Computed values

compound  symmetry  system  theory  remark  result
SrMgNiGa  R3m  Zr_Sr defect, substituted fraction x = 1/8  HSE  -  substitutional energy 0.65 eV
Ta3W13  Amm2  -  r²SCAN  -  lattice parameter a 6.384 Å; lattice constant b 9.033 Å; cell length c 9.040 Å; mass density 18.68 g/cc; mean nearest-neighbour distance 2.750 Å; average distance from Ta to its 8 nearest neighbors 2.783 Å
Zr6N2O (001)  Pnnm  film thickness 4.9 Å  HISS  -  DOS near E_F (about ±0.2 eV) 0.480 states/eV per atom
Ru2IrSi3 (110)  P4/mmm  film thickness 6.3 Å  HSEsol  doubtful  DOS near E_F (about ±0.2 eV) 0.236 states/eV per atom
Hf3ZrTi2Ni2  I4mm  -  PET-OMat-S (machine-learned potential)  -  ΔE_f -0.20 eV atom⁻¹
SiGeO4  I-4  -  PBEsol+D3(BJ)  -  E_mix (ref. SiO2 and GeO2, both I-42d) 11.28 meV atom⁻¹
Ge2Sb2Se5  P-3m1  -  r2SCAN+rVV10  -  lattice parameter a 3.997 Å; cell length c 16.19 Å; mass density 5.810 g/cc; mean nearest-neighbour distance 2.791 Å; mean layer spacing 16.19 Å
Ag4In (10-11)  R-3m  film thickness 7.7 Å  r2SCAN+D3(BJ)  doubtful: it includes the strain energy of another functional's geometry  surface energy σ 0.99 J m⁻²
RbMgBiCl6  P312  Li_i (q = 0) defect, 27-atom supercell  DFT-LDA  -  net spin magnetisation per cell 1 μ_B; largest local magnetic moment (spin contribution) 0.745 μ_B
Hf2Sb (001)  I4/mmm  film thickness 14.2 Å  GGA-PBEsol  -  calculated band gap E_g 0.00 eV
BaSrGe3  C2/c  Al_Ge defect (site 2 of 3), substituted fraction x = 1/18  r²SCAN  -  DOS near E_F (about ±0.4 eV) 0.411 states/eV per atom
Nb4Cr2RuPd  Pm  -  GGA-PBEsol  -  net spin moment 0.26 μB per atom
V2CrS6  C2/m  -  GAM  -  calculated band gap E_g 0.00 eV
ZrTa2WC4 (11-20)  R3m  film thickness 7.9 Å  optB88-vdW  -  electron work function 4.18 eV
KAgC2  P4/mmm  K_i (q = 0) defect, 32-atom supercell  HSE  -  calculated largest E_g near the Fermi energy 3.151 eV; calculated E_LUMO − E_HOMO 0.000 eV
Sc2In2S  R-3m  -  PET-MAD-S 1.6 (machine-learned potential)  without LO-TO splitting  top zone-centre optical mode 350 cm-1
CsRb2I3Br6  C2/m  -  PBEsol+D3(BJ)  doubtful  hole effective mass (harmonic mean over directions) 1.316 m_e
Sb2Te3  P-3m1  sheet, 2 layers  optB88-vdW  -  ionization potential (IP) 5.12 eV
Pd7Cu3  C2/m  -  r2SCAN+SOC  -  DOS near E_F (about ±0.4 eV) 0.966 states/eV per atom
Sr6AuN  C2/m  v_Sr (q = 0) defect (9-fold site), 32-atom supercell, elemental reference states  HSE  doubtful: it includes the strain energy of another functional's geometry  energy of formation 1.12 eV
MoCo2Ni (100)  I-4m2  film thickness 7.1 Å  PET-OMat-S (machine-learned potential)  -  surface energy σ 2.74 J m⁻²
CaAg2Ga (100)  Pnma  film thickness 7.7 Å  r²SCAN  -  mean nearest-neighbour distance 2.736 Å; vertical distance between the film's topmost and bottommost nuclei 6.973 Å; minimum nearest-neighbour distance 2.628 Å
In2Al2BAs4P  Cm  -  HSE  -  mean nearest-neighbour distance of P 2.234 Å; mean nearest-neighbour distance of As 2.262 Å
Au6Cu3Ga2  P-1  Au_Ga (q = 0) defect, 33-atom supercell, elemental reference states  GGA-PBEsol  -  energy of formation 0.49 eV